First-principles data

compound; symmetry; system; functional; remark; result
reaction Si2H6* + Cl* → SiH3SiH2* + HCl* on Ni-terminated δ-Ni2Si(100) (axes b < a < c) precovered with 5.7 Cl per nm²; -; surface cell area 1.05 nm²; RPBE//rev-vdW-DF2; "the layer rearranges into a higher form than its reference, and a lower one may exist; it may split as it lands"; energy barrier measured from the isolated adsorbed reactants 1.54 eV
the gas-phase abstraction Cu(acac)2 + NH2 → Cu(CH3C(O)CHC(CH2)O)(acac) + NH3; -; acac: acetylacetonate; ωB97X-D3(BJ); -; "ΔrS(298 K, 1 bar) 3.6 J/(mol K); ΔZPE of reaction 5.2 kJ/mol"
cleavage of H2O2* to 2 OH* on Mo(110) at 2.3 EtCp nm⁻² precoverage; -; surface cell area 1.75 nm²; optB88-vdW//rev-vdW-DF2; "the same calculation in rev-vdW-DF2 missed its lab check on clean surfaces' barriers; any barrier to entering the layer is left out; no saddle, as the path falls straight to the products"; barrier along the proposed path, relative to the gas-phase reactant -0.57 eV
CHNH2 on Al-terminated Ni2Al3(10-11); -; -; rev-vdW-DF2; this method missed its lab check; formation energy (gas-phase references: CH4, NH3, H2) 0.50 eV
W at the coincidence interface of Cu(111) with β-Si3N4(0001); -; one solute atom per 0.50 nm², matched at 9:1 surface cells, rotated by 0°, Si3N4 strained by -0.3% and -0.3%; RPBE; "the same calculation in r2SCAN missed its lab check; an idealized interface, with no sites tried inside the Si3N4; the fracture surfaces are metastable; the conductor would break within itself first; holds only for this coverage, as the guest rebuilds the face; includes a transfer of charge that parted faces wouldn't have"; effect of solute on work of separation, per solute atom, Rice-Wang (positive = cohesion-enhancing, negative = embrittling), Si3N4-side fracture surface carrying the solute -0.56 eV
Pca2₁ Hf0.5Zr0.5O2 with Ge on 6.25% and Ce on 6.25% of the cation sites; -; 0 GPa, one Hf14Zr14Ge2Ce2O64 quasirandom supercell, spatially uniform +P to −P switching, cross-plane oxygen motion through Pbcm; DFT (r2SCAN); not checked against measurements; "ΔEsw (switching barrier) 162.1 meV per formula unit; energy difference between the reversed and initial states at fixed dopant positions -5.9 meV per formula unit; c-axis spontaneous polarization, half the polarization change on switching 79.1 μC/cm2"
AlSb; F-43m; (111) cleavage, cleavage between adjacent Al and Sb planes spaced 2.67 Å apart; DFT (r2SCAN); not checked against measurements; "maximum traction under rigid separation 13.1 GPa; opening δ at σ_max 0.66 Å"
adsorbate-free AlN(10-10); -; ordered monolayer of the phosphonic acid C7H9O3P (R-PO(OH)2 → RPO3H* + H*, R = benzyl, H* on a surface anion); r2SCAN+rVV10 on rev-vdW-DF2 geometries; "not checked against measurements; a small difference, which magnifies errors; at one density or more, protons moved, so the layer isn't quite the equation's product"; differential reaction energy per molecule from 2.59 to 3.24 molecules/nm² (negative = favorable) -6.8 eV
H:MgZnO2 (Pmc2₁) at [H] = 6.6×10²⁰ cm⁻³, i.e. 1.56% of the O sites; -; ordered alloy, periodic array of neutral dopants, site beside 2 Mg and 2 Zn, at the undoped r2SCAN lattice, site symmetry m, no spin-orbit coupling; DFT (r2SCAN); "the same calculation in HSE06 missed its lab check; another form is close in energy, and other methods may prefer it"; "m*_opt along a (rigid-band model of the undoped host at the same electron density) 0.429 m_e; b-axis optical mass m*_opt (undoped host, rigid bands, same electron concentration) 0.448 m_e; conductivity effective mass along c (pristine host, rigid-band model, same electron density) 0.439 m_e"
baddeleyite (ZrO2); -; calcium–carbon complex (CaZr–CO), charge -2, at a 3-fold site of O, C1 symmetry, atom: the defect's C, with 1 O and 3 Zr as neighbours; RPBE at r2SCAN's lattice; -; largest wavenumber from the one-atom partial Hessian (rest of the lattice frozen) 718 cm⁻¹
reaction Co(tmeda)* → Co(CH3N(CH2)CH2CH2N(CH3)CH3)* + H* on Co/Si-terminated CoSi2(110); -; tmeda: tetramethylethylenediamine; optB88-vdW//rev-vdW-DF2; the same calculation in rev-vdW-DF2 missed its lab check; Ea from the adsorbed reactant 1.28 eV
reaction Al(CH3)2Cl* → Al(CH3)Cl* + CH3* on Al/Rh-terminated RhAl(110) precovered with 3.0 CH2CHCH2 per nm²; -; surface cell area 1.01 nm²; rev-vdW-DF2; "this method missed its lab check on clean surfaces' barriers; the barrier may be too high, as the path starts above the reactants' lowest state"; "Ea from the adsorbed reactant 0.90 eV; apparent activation barrier, referenced to the gas-phase reactant -0.57 eV; ΔETS relative to the clean surface (gas-phase reference for both) 1.05 eV"
bulk Ni; Fm-3m; etch reaction Ni(s) + 4 PF3(g) → Ni(PF3)4(g); r2SCAN+rVV10; -; total reaction energy per atom removed -2.67 eV
Al(CH3)F2 adsorbed on the Pt(111) surface; -; -; RPBE//rev-vdW-DF2; "the same calculation in rev-vdW-DF2 missed its lab check; a bond is so stretched that an adsorbate may be little more than its pieces"; "adsorption energy E_ads (negative = bound) -0.85 eV; reaction energy to form it from solid aluminum and gaseous CH4, HF and H2 -2.73 eV"
reactant complex of the gas-phase reaction Ru(dmpd)2 + Si(OH)(NH2)3 → Ru(OSi(NH2)3)(dmpd) + Hdmpd; -; "singlet; second reactant: a molecular model of a silanol on nitride; surface modeled: silicon nitride; Hdmpd: 2,4-dimethyl-1,3-pentadiene, dmpd: 2,4-dimethylpentadienyl"; ωB97X-D3(BJ); -; "S − S(separated reactants) at 298 K and 1 bar -180.7 J/(mol K); Hirshfeld group charge Q of the atoms originating from the first reactant 0.04 e"
cubic Y2O3; Ia-3; Hf on Y's site next to interstitial O, charge -1, on the Y site with 6 O at 2.25 to 2.33 Å, atom: Hf with 7 O at 2.06 to 2.45 Å, part of the defect; DFT (r2SCAN); -; ground-state partial charge on hafnium from Bader analysis 2.63 e
beta-Ga2O3; C2/m; Mg on Ga's site next to Si on Ga's site, charge +1, spin 1/2, on the Ga site with 4 O at a mean 1.84 Å and the Ga site with 6 O at a mean 2.00 Å, about C1 symmetry, nucleus: Si with 4 O at 1.64 to 1.66 Å, part of the defect, 4.48 Å from the atom with the most spin; PBEsol on HSE06 geometries; the isotropic part lacks core polarization; "isotropic hyperfine constant a(²⁹Si) 0.22 MHz; ²⁹Si anisotropic hyperfine parameter b (with A∥ = a + 2b) -0.14 MHz"
an extra Ge atom in amorphous ZrO2; -; charge +3, Fermi level at mid-gap, mean over cells' lowest sites; DD-PBE0 on r2SCAN geometries; "not checked against measurements; a learned potential made the glass; charge or spin leaves the guest in some cells"; formation energy with μ_Ge set to the energy of an isolated Ge atom -3.46 eV
diffusion of the interstitial N along the coincidence interface of RuAl(110) with Ti(0001); -; coincidence lattice with 10:18 surface cells, θ = 5.3°, ε(Ti) = -2.2%, -4.2%; RPBE; "the same calculation in r2SCAN missed its lab check; an idealized interface; the defect probably lies lower away from the interface"; E_segr vs the same defect in bulk RuAl (<0 = bound) -2.32 eV
corundum (Al2O3); -; vanadium incorporated on the aluminum sublattice, charge +1, spin 1/2, about C1 symmetry, nucleus: V with 6 O at 1.80 to 2.00 Å, part of the defect and with the most spin; PBEsol on HSE06 geometries; -; local spin population from Voronoi analysis 0.926 electrons
alpha-AlF3; R-3c; lead incorporated on the aluminum sublattice (PbAl); DD-RSH-CAM; this method missed its lab check on levels; "ZPL position for hole capture by a center of charge 0 7.90 eV; lattice relaxation energy for hole capture by the 0 charge state 2.18 eV; mean energy of the phonons coupled to hole capture by a centre of charge 0 79 meV; lower bound on the HR factor for hole capture at charge 0 27.7; classical hole capture barrier (q = 0) 3.75 eV; peak photon energy emitted if hole capture by the 0 charge state is radiative 5.72 eV"
oxygen vacancy in 1:2:1 amorphous In-Ga-Zn oxide (In:Ga:Zn cation ratio); -; site mean; HSE06 (relaxed in HSE06) + transition-state theory with r2SCAN prefactors; "a learned potential made the glass; not checked against measurements; leaves out hops that are too fast for the theory, which lowers the mean"; "base-10 logarithm of the transition-state-theory rate (per second) for the lowest-barrier vacancy hop, q = +2, 250 °C 7.0; base-10 logarithm of the transition-state-theory rate (per second) for the lowest-barrier vacancy hop, q = +2, 400 °C 8.3"
diamond (C); -; mercury at a substitutional site (HgC), charge -1, spin 1/2, about C3v symmetry, nucleus: Hg with 4 C at 1.92 to 1.96 Å, part of the defect, 1.96 Å from the atom with the most spin; hybrid DFT (HSE06); the isotropic part lacks core polarization; "A_iso(¹⁹⁹Hg) -749 MHz; anisotropic ¹⁹⁹Hg hyperfine constant b (A∥ = a + 2b) 349 MHz"
MFM capacitor at V = 0 (film: Pca21 Hf0.5Zr0.5O2 (001), both electrodes: W (110)); -; 8 cation planes thick, ordered alloy, bcc W strained to fit the film, abrupt single-domain model, polarization counted from cubic fluorite, with Hf in place of all the outermost cations at its top interface, polarized away from the top interface; LDA on r2SCAN+rVV10 geometries; not checked against measurements; shift in the top-electrode electron injection barrier, referenced to the stoichiometric interface -0.07 eV
MFM capacitor at V = 0 (film: Pca21 ZrO2 (001), both electrodes: Mo (110)); -; 8 cation planes thick, bcc Mo strained to fit the film, abrupt single-domain model, polarization counted from cubic fluorite, with 1/2 O removed for each outermost cation at its top interface, polarized toward the top interface; r2SCAN+rVV10; "not checked against measurements; includes any change in the interface's reconstruction"; reduction energy of the stoichiometric interface (relative to O2 at 0 K, uncorrected) 4.66 eV per O removed
amorphous ternary oxide containing gallium and zinc in a mole ratio of 1 to 2; -; "O atom (neighbours Ga at 1.83 Å (which has 4 O), Zn at 1.88 Å (4 O), Zn at 1.92 Å (4 O); 3.75 Å from the defect) at an O vacancy (charge +2; the missing O was bonded to 1 Ga and 2 Zn; nearest metals Zn at 2.4 Å, Ga at 2.4 Å, Zn at 3.0 Å, Zn at 3.2 Å and Zn at 3.5 Å), 1 eV broadening, energies calibrated against the measured ZnO peak"; r2SCAN with a full core hole; "not checked against measurements; a learned potential made the glass"; "oxygen K-edge photoabsorption cross section at peak 1 of 3 1.16 Mb; oxygen K-edge photoabsorption cross section at peak 2 of 3 0.71 Mb; peak absorption cross section σ_peak at the oxygen K edge (3rd peak out of 3) 0.43 Mb"
SnS2 monolayer capped by ZrSSe (S-Zr-Se from the bottom), with the cap layer shifted 5/12 of the long in-plane cell diagonal from AbC CbA stacking; -; heterostructure strained to a common lattice, labels start at the bottom plane, capital letters mark anions, AbC AcB stacking sits at 1/3; r2SCAN+rVV10; not checked against measurements; "stacking energy with respect to AbC AcB 5.57 meV per unit cell; distance from the top atomic plane of the lower layer to the bottom atomic plane of the upper layer 3.144 Å; ΔV (top vacuum − bottom vacuum) -32.7 mV"
HfO2 on In2O3 (both amorphous); -; "O atom (bonded to 2 In at 2.11 to 2.16 Å and 2 Hf at 2.20 to 2.25 Å; 2.4 Å from the defect's centre; 0.2 Å into the amorphous In2O3 from the interface) at an O vacancy (charge 0; 1.3 Å into the amorphous In2O3 from the interface) in a stack"; r2SCAN ΔSCF on HSE06 geometries; "atoms' shifts narrowly missed their lab check; one small model of the interface"; defect-induced shift in the O 1s binding energy of the same atom 0.21 eV
Si DB with Si_2O backbonding near the HfO2/Si(001) interface; -; 0.6 Å into the Si from interface 2, the lower (001) face of Si against HfO2, total charge 0, reaction: Si• + HCl → Si-Cl + H; hybrid DFT (HSE06); "one path at one site in one model; not checked against measurements"; reaction energy from isolated reactants to isolated products 0.50 eV
the aqueous reaction HF + Hf(OH)3(NHHfF3) → HfF4 + Hf(OH)3(NH2); -; undissociated molecules at 1 mol/L in pure water, no explicit solvent; r2SCAN-D4/SMD//B3LYP-D4; "checked against only a few measurements; the continuum hydrates HF too weakly"; Gibbs free energy of reaction at 25 °C -101.2 kJ/mol
planar-constrained hexagonal h-AlN with 25% of the cations replaced by Be and 25% by Hf; -; unstressed, disorder represented by a single Al24Be12Hf12N48 quasirandom cell; HSE06 on r2SCAN+rVV10 geometries; not checked against measurements; relative energy (wurtzite phase = 0) 147.1 meV per formula unit
amorphous mixed oxide of indium, gallium and zinc in the atomic proportions 3:2:1; -; "In atom (bonded to 6 O; 2.67 Å from the defect) at interstitial H (charge +1; as a hydroxyl; nearest metals Ga at 2.4 Å, Zn at 2.4 Å, Zn at 2.6 Å, In at 2.6 Å and In at 2.7 Å)"; LAK on r2SCAN geometries; "such values missed their lab check, which had only other elements; a learned potential made the glass"; quadrupole coupling constant C_Q of ¹¹⁵In 254 MHz